Calculated properties

Task: estimate the PBEsol with spin–orbit coupling result for BaZnIn$_{2}$Sn (space group I4mm, #107).
Answer: plasma energy (a) 3.7 eV and plasma energy (c) 2.4 eV

Q: What does HSE06 with spin–orbit coupling give for electron carriers in Sb$_{2}$SeS$_{2}$ (space group Pnma, #62)?
A: The Seebeck coefficient at 300 K (doping 1e+18 per cm³) is -501 μV/K, the Seebeck coefficient at 300 K (doping 1e+19 per cm³) is -310 μV/K, the Seebeck coefficient at 300 K (doping 1e+20 per cm³) is -163 μV/K and the Seebeck coefficient at 300 K (doping 1e+21 per cm³) is -43 μV/K.

Task: estimate the r2SCAN result for silver(I) phosphate (space group R3c, #161).
Answer: electronic permittivity 4.18, ionic permittivity 11.5, refractive index 2.05, birefringence 0.009, reflectance below the gap 0.118 and electronic polarisability 13.4 Å³ per formula unit
Experiment gives Ag3PO4 (cubic, H2_1 type) a refractive index of 1.975 (at 589 nm).

Task: estimate the r2SCAN result for Y$_{2}$O$_{2}$(O$_{2}$) (space group C2/m, #12) (at 300 K).
Answer: lattice thermal conductivity 17 W/(m K), isotopically pure lattice thermal conductivity 17 W/(m K), lattice thermal conductivity in 100 nm grains 11 W/(m K), lattice thermal diffusivity 6.9 mm²/s, isochoric heat capacity 2.54 MJ/(m³ K) and heat capacity weighted anharmonic linewidth percent of frequency 1.2

Task: estimate the r2SCAN result for Sr$_{3}$NF$_{3}$ (space group Pm-3m, #221) (at 300 K).
Answer: frequency below which heat is carried in 100 nm grains (50%) 93 cm-1 and frequency below which heat is carried in 100 nm grains (90%) 318 cm-1

Task: estimate the r²SCAN and HSE06 result for BiTiRuO$_{6}$ (space group P312, #149).
Answer: largest shear thickness coupling k2 2.5 %, largest clamped film e31f 1.43 C/m² and largest harvesting figure 4.5 GPa

Task: estimate the r²SCAN+U and HSE06 result for SrNi2(AsO4)2 (space group R-3).
Answer: electronic permittivity 3.39, ionic permittivity 11.6, refractive index 1.84, birefringence 0.051, reflectance below the gap 0.088 and electronic polarisability 16.6 Å³ per formula unit

Task: estimate the r2SCAN result for Zr$_{2}$B (space group R-3m, #166).
Answer: plasma energy 3.7 eV, root mean square Fermi speed 0.41 ×10⁶ m/s, states of both spins at Fermi level 0.52 per eV per atom, electron phonon coupling lambda 0.53, transport electron phonon coupling 0.53 and phonon energy below which half of the transport coupling lies 16 meV

Task: estimate the r2SCAN result for Ba4ZrN4 (space group P-1).
Answer: static permittivity 27.0

Q: What does r²SCAN+rVV10 give for Pd$_{3}$V$_{2}$S$_{8}$ (space group P-3m1, #164) (at 600 K)?
A: The lattice thermal conductivity is 1.3 W/(m K), the isotopically pure lattice thermal conductivity is 1.3 W/(m K), the lattice thermal conductivity in 100 nm grains is 0.98 W/(m K), the lattice thermal diffusivity is 0.70 mm²/s, the isochoric heat capacity is 1.80 MJ/(m³ K) and the heat capacity weighted anharmonic linewidth percent of frequency is 2.3.

Task: estimate the r²SCAN with spin–orbit coupling result for holes in SrSc2S4 (space group Pnma).
Answer: Seebeck coefficient at 600 K (doping 1e+18 per cm³) 599 μV/K, Seebeck coefficient at 600 K (doping 1e+19 per cm³) 402 μV/K, Seebeck coefficient at 600 K (doping 1e+20 per cm³) 216 μV/K and Seebeck coefficient at 600 K (doping 1e+21 per cm³) 90 μV/K

Task: estimate the r2SCAN result for aravaipaite (Pb$_{3}$AlF$_{9}$·H$_{2}$O) (space group P-1, #2).
Answer: isochoric specific heat at 298 K 0.378 J/(g K)